| Crystal | Case | Functional | Remark | Indium-115 quadrupolar coupling C_Q [MHz] |
|---|---|---|---|---|
| amorphous In-Ga oxide (In:Ga = 3:1) | In atom (bonded to 6 O at 2.13 to 2.35 Å), defect-free, quenched sample 8 | LAK on r2SCAN geometries | such values missed their lab check, which had only other elements; a learned potential made the glass | 144 |